Calculated properties

Compound  System  Method  Remark  Result
Zn-substituted GaAlAs$_2$ (P-4m2, 6.25% of Ga atoms replaced, dopant density 6.8×10²⁰ cm⁻³)  non-SOC calculation, ordered alloy host at its undoped r2SCAN lattice constants, periodic neutral impurity array  TASK on r2SCAN geometries  not checked against measurements  hole Fermi energy (E$_v$ − E$_F$) with the acceptors replaced by host atoms and their holes compensated by jellium 0.192 eV
GaAlAs2 (P-4m2) with Mg on 3.12% of the Ga sites (3.4×10²⁰ cm⁻³)  ordered alloy, periodic array of neutral dopants, at the undoped r2SCAN lattice, no spin-orbit coupling  TASK on r2SCAN geometries  not checked against measurements  depth of E$_F$ below the valence-band edge for rigid undoped-host bands with the same hole count 0.126 eV; N(E$_F$) of the undoped host with rigid bands at the same hole concentration 4.5e+21 per eV per cm³
γ-InSe (R3m) with 6.25 % of the In atoms substituted by Zn, i.e. 1.1×10²¹ Zn per cm³  bulk, neutral dopants in a periodic supercell, site with 3 Se and 1 In neighbors below the layer midplane (along z), pristine r2SCAN+rVV10 lattice constants, 3m site symmetry, SOC neglected  TASK on r2SCAN+rVV10 geometries  not checked against measurements; another form is close in energy, and other methods may prefer it  Fermi level position below the valence band maximum 0.351 eV; conduction band edge energy measured from the Fermi level 1.740 eV
InSb (F-43m) with Ge on 6.25% of the Sb sites (9.0×10²⁰ cm⁻³)  periodic array of neutral dopants, at the undoped r2SCAN+rVV10 lattice, no spin-orbit coupling  DFT (r2SCAN)  not checked against measurements  depth of E$_F$ below the valence-band edge for rigid undoped-host bands with the same hole count 0.307 eV; N(E$_F$) of the undoped host with rigid bands at the same hole concentration 4.8e+21 per eV per cm³